r2SCAN+SOC predicts that ordered Ba2Sb0.25As0.75 [Amm2, No. 38] has a ΔE_f of -1.06 eV per atom.